First-principles data

compound & symmetry & system & functional & a-axis lattice constant [Å] & unit cell dimension b [Å] & cell length c [Å] & calculated density [g/cm^3] & average nearest-neighbor distance [Å] & shortest Cu nearest-neighbour distance [Å] \\
\hline
TiNiCu$_{4}$Al$_{2}$ & Pmmm & (010) biaxial strain, ε = -2% & r²SCAN & 3.394 & 5.446 & 5.394 & 6.907 & 2.541 & 2.522 \\